First-principles data

formula, space group, functional, remark, result
L12 Ni3Ge, "Pm-3m, No. 221", r2SCAN, -, superconducting transition temperature for μ* = 0.10 0.00 K; superconducting transition temperature for μ* = 0.16 0.00 K
Nb2Co2InSb, I-42d, r2SCAN, signs depend on the cell's orientation, piezoelectric matrix element d14 (strain-charge form) 22.3 pC/N; piezoelectric matrix element d36 (strain-charge form) 22.0 pC/N
Ca3InAs2N, "Immm, No. 71", r2SCAN + SOC, "The undoped crystal's own electrons and holes change the coefficient by 10 μV/K or more up to 10¹⁹ per cm³ at 300 K, up to 10²⁰ at 600 K and up to 10²⁰ at 900 K, and the second set's often at heavier doping and lower temperature too. Those values, of which some even have their sign reversed, hang on the gap, and on giving electrons and holes the same relaxation time. r2SCAN usually makes a gap too narrow. HSE06 gives these bands a gap of 0.02 eV", Seebeck coefficient along a at zero doping and T = 300 K 94 μV K⁻¹; Seebeck coefficient along a at zero doping and T = 600 K 1 μV K⁻¹; Seebeck coefficient along a at zero doping and T = 900 K -40 μV K⁻¹; intrinsic b-axis thermopower at room temperature -127 μV K⁻¹; intrinsic b-axis thermopower at 600 K -138 μV K⁻¹; intrinsic b-axis thermopower at 900 K -140 μV K⁻¹
Y3Mg3Pt2Cu, "P-62m, No. 189", r2SCAN, -, ρ(300 K) 36.0 uOhm cm
PrZnSbO, "P4/nmm, No. 129", r2SCAN, -, vibrational free energy F_vib at T = 50 K 33 meV/atom; vibrational free energy F_vib at T = 100 K 28 meV/atom; vibrational free energy F_vib at T = 200 K 7 meV/atom; vibrational free energy F_vib at T = 298 K -24 meV/atom; vibrational free energy F_vib at T = 600 K -163 meV/atom; vibrational free energy F_vib at T = 1000 K -405 meV/atom
MgMo2O2(PO4)2, "P1, No. 1", r2SCAN+U and HSE06, signs depend on the cell's orientation, piezo constant e11 0.08 C m⁻²; piezo constant e12 0.10 C m⁻²; piezo constant e13 0.17 C m⁻²; piezo constant e14 -0.05 C m⁻²; piezo constant e15 -0.05 C m⁻²; piezo constant e16 -0.10 C m⁻²
perovskite PrScO3, -, r2SCAN, -, O a-axis RMS displacement at 298 K 0.079 Å; root-mean-square displacement of oxygen atoms along b at 298 K 0.083 Å; root-mean-square displacement of oxygen along the c axis at 298 K 0.079 Å
Cu3FeS4, "I-42m, No. 121", r2SCAN, -, ΔEf -0.41 eV/atom
KGdTe2, "R-3m, No. 166", r2SCAN+rVV10, -, 1D u_rms(K) at 0 K 0.064 Å; 1D u_rms(Gd) at 0 K 0.038 Å; 1D u_rms(Te) at 0 K 0.040 Å
Sr4Sn4O11, P1, r2SCAN, signs depend on the cell's orientation, ionic contribution to the electro-optic coefficient r12 34.2 pm/V; ionic contribution to the electro-optic coefficient r21 -30.2 pm/V; ionic contribution to the electro-optic coefficient r22 36.5 pm/V; ionic contribution to the electro-optic coefficient r11 -26.8 pm/V; ionic contribution to the electro-optic coefficient r62 -9.71 pm/V; ionic contribution to the electro-optic coefficient r61 8.12 pm/V
double perovskite Sr2YBiO6, -, r2SCAN, -, 1D u_rms(Sr) at 0 K 0.042 Å; 1D u_rms(Y) at 0 K 0.034 Å; 1D u_rms(Bi) at 0 K 0.026 Å; 1D u_rms(O) at 0 K 0.061 Å
famatinite Cu3SbS4, -, PBEsol + SOC, -, ħω_max 40 meV